Computed values

| Compound | Symmetry | Functional | K0 [GPa] |
|---|---|---|---|
| SrGa2B2O7 | Cmcm | DFT-r2SCAN | 92 |